Calculations on Al4In2WO12 in P1 with PBE0 (remark: doubtful: it includes the strain energy of another functional's geometry) yield a mixing energy relative to Al6WO12 and In6WO12 in the R-3 structure of 37.88 meV atom⁻¹.